1. Ni6AuZn5 (P2/m), neutral Au-on-Ni antisite (next to 2 Au, 4 Ni and 6 Zn), 24-atom cell, from the pure elements: optB86b-vdW (remark: doubtful: it includes the strain energy of another functional's geometry) formation energy 0.7 eV
2. Ta₂Mo₃ (R3̄m), neutral vacancy on the tantalum sublattice, in the tantalum-rich limit, using a cell of 35 atoms: PET-MAD-S 1.6 (machine-learned potential) formation energy 4.1 eV
3. Au₃Ag₂ (P4/m), neutral vacancy on the gold sublattice (next to 8 Ag and 4 Au), in the gold-rich limit, using a cell of 30 atoms: DFT (r2SCAN) formation energy 0.9 eV
4. Ti₃InN (Cmmm), neutral indium-on-titanium antisite (15-fold site), 30-atom supercell, referenced to the pure elements: PET-MAD-S 1.6 (machine-learned potential) formation energy 2.6 eV
5. TaVMoC2 (R3m), neutral Mo-on-V antisite, 35-atom cell, from the pure elements: DFT-PBEsol formation energy 1.2 eV
6. MgV₂Ga₄ (I4/mmm), neutral vacancy on the magnesium sublattice, 28-atom supercell, referenced to the pure elements: r2SCAN+SOC formation energy 0.4 eV
7. BaTi₂Nb₂O₆ (P4/mmm), neutral vacancy on the titanium sublattice, 33-atom supercell, referenced to the pure elements: MACE-MPA-0+D3(BJ) (machine-learned potential) formation energy 3.2 eV
8. Mg₂RhAu₄ (I4/mmm), neutral rhodium-on-gold antisite, 28-atom supercell, referenced to the pure elements: DFT (r2SCAN) formation energy 0.9 eV
9. Sn₄Si₃Ge₅ (P3m1), neutral silicon-on-tin antisite (site 4 of 4), 36-atom supercell, referenced to the pure elements: DFT (r2SCAN) formation energy 0.0 eV
10. La₄SbN₂ (P2₁/m), neutral vacancy on the antimony sublattice, 28-atom supercell, referenced to the pure elements: hybrid DFT (HSE06) (remark: doubtful: it includes the strain energy of another functional's geometry) formation energy 3.8 eV
11. SnGe₇ (P4̄m2), neutral tin-on-germanium antisite (site 1 of 4), in the tin-rich limit, using a cell of 32 atoms: DFT (r2SCAN) formation energy 0.2 eV
12. BaAg₂TiF₈ (P2/m), neutral vacancy on the fluorine sublattice (1-fold site), 36-atom supercell, referenced to the pure elements: WC (remark: doubtful: it includes the strain energy of another functional's geometry) formation energy 4.4 eV